formula; symmetry; system; functional; remark; energy in BEEF-vdW above the mixture of its competing phases [meV per atom]
LaAlF6; R-3, rhombohedral; compare: mixture; BEEF-vdW against the same mixture; -; 57
YScAu2; Fm-3m, cubic; compare: mixture; BEEF-vdW against the same mixture; -; 25
Cs2ThB6O12; R-3; compare: mixture; BEEF-vdW against the same mixture; relaxed again to a c axis 9% longer than its try's; -10
PbTi2SnO6; P-1, triclinic; compare: mixture; BEEF-vdW against the same mixture; -; -44
CsRbPtGe; P3m1, trigonal; compare: mixture; BEEF-vdW against the same mixture; -; 14
LuY2Pt; Pnma, orthorhombic; compare: mixture; BEEF-vdW against the same mixture; -; 34
BaBeSi; P63/mmc, hexagonal; compare: mixture; BEEF-vdW against the same mixture; -; 131